At the DFT (r2SCAN) level, Co3Mo4NiRh8 in Cm shows a V/N of 13.4 Å³ per atom.